Calculations on ordered Hf₀.₅Zr₀.₅O₂ (space group P2₁/m) with DFT (PBEsol) yield a lattice parameter a of 6.268 Å, a lattice parameter b of 3.571 Å, a unit-cell parameter c of 6.269 Å and a conventional-cell β of 110.6 °.